Simulation summary

## ScSi2NbO8 (I-4)
PBEsol results
elastic tensor component C13: 139.5 GPa
elastic tensor component C33: 314.2 GPa
elastic tensor component C44: 80.04 GPa
Poisson's ratio from the Hill-averaged bulk and shear moduli: 0.309
v_L (polycrystal): 8.818 km s⁻¹
v_t (polycrystal): 4.634 km s⁻¹